Simulation summary

an independent-particle absorption spectrum (r2SCAN, shifted to HSE06's gap) predicts that ZnSnS₂ [Pnma, #62] (gap: HSE06, wavelength: 589, thickness: 500) has a calculated energy of the absorption threshold above the fundamental gap of 0.57 eV, an index of refraction n for 589 nm light of 3.05 and a birefringence at a wavelength of 589 nm of 0.058.